Simulation summary

With r²SCAN, we obtain for YNb$_{3}$S$_{6}$ (space group No. 8) (temperature: 300) a Λ$_{50}$ at room temperature (phonon BTE, r2SCAN) of 71.5 nm.

With r²SCAN, we obtain for Al$_{3}$Si$_{5}$P$_{2}$ (space group No. 119) a calculated bandgap energy of 0.0 eV.

Calculations on RbCaBi (space group No. 62) with HSE yield a calculated smallest direct gap of 1.32 eV.

With r²SCAN, we obtain for Rb$_{2}$Li$_{2}$HfSe$_{4}$ (space group No. 12) a mean atomic volume of 26 Å³ per atom.

Calculations on thortveitite-type Mg2As2O7 (space group C2/m) with an optimally tuned hybrid with spin-orbit coupling yield a calculated bandgap energy of 7.2 eV.

Calculations on Sr$_{3}$YCu$_{3}$O$_{8}$ (space group No. 107) with r²SCAN yield a magnetic moment per atom of 0.0 μB per atom.

Calculations on TlAl$_{3}$(BO$_{3}$)$_{4}$ (space group No. 155) (temperature: 300) with r²SCAN yield a maximum directional lattice thermal conductivity at room temperature from the Boltzmann transport equation with r2SCAN of 9.85 W/(m K), a direction-averaged phonon thermal conductivity of the isotopically pure crystal at room temperature from the Boltzmann transport equation with r2SCAN of 9.76 W/(m K), a four-phonon scattering fraction for heat-carrying modes at room temperature from the Boltzmann transport equation with r2SCAN of 4 %, a Λ$_{50}$ at room temperature (phonon BTE, r2SCAN) of 21.5 nm, a phononic thermal conductivity κ$_{ph}$ parallel to the crystallographic a axis at room temperature from the BTE at the r2SCAN level of 9.62 W/(m K) and a r2SCAN lattice thermal conductivity κ$_{L}$ in the b direction at room temperature from the phonon Boltzmann equation of 9.62 W/(m K).

Calculations on Cs2AuNbS4 (space group P21/m) with HSE yield a calculated bandgap energy of 2.6 eV.

Calculations on LiUSiO5 (space group Pnma) with r²SCAN yield a ρ$_{calc}$ of 5.30 g/cm3, a signed distance to the hull of all other phases (positive above) of 6 meV per atom and an E$_{coh}$ per atom of 6.37 eV atom⁻¹.

With r2SCAN+rVV10, calibrated, we obtain for Ba$_{2}$TaSbO$_{6}$ (space group No. 225) an isomer shift δ(¹²¹Sb) of -11.84 mm/s.

Calculations on Ba$_{2}$YPaO$_{6}$ (space group No. 225) with r2SCAN, of the electrons alone, at long wavelengths yield a refractive index anisotropy (Δn) of 0.000 and an index of refraction of 2.010.

With anisotropic Eliashberg theory in PBEsol, we obtain for CsCl-type YbZn a T$_{c}$ (aniso. Eliashberg) of 0.0 K.